DFT results

Ba$_{2}$GaTaO$_{6}$ [P4/mmm], +2.4% biaxial strain in (100), no Poisson relaxation by DFT (PBEsol) → energy relative to the unstrained cell 16.21 meV/atom, mean in-plane stress, positive in tension 7.694 GPa
ordered InAl$_{0.5}$Ga$_{0.5}$O$_{3}$ [R3], +2.4% (0001) biaxial strain by PET-OMAD-S+D3(BJ) (machine-learned potential) → energy relative to the unstrained cell 15.14 meV/atom, mean in-plane stress, positive in tension 9.201 GPa